At the LDA level, Ba2YSbO6 (R-3) (on the lattice of Ba2BiSbO6) shows a computed band gap of 3.63 eV. At the LDA level, Ti4ZnAlN2 (P-6m2) shows a computed band gap of 0.00 eV.